Compound; System; Theory; Mixing enthalpy ΔH_mix with respect to Sb2Te3 and Bi2Te3 in the same 2D structure [meV atom⁻¹]
BiSb3Te6; two-dimensional structure; GGA-PBE; 3.246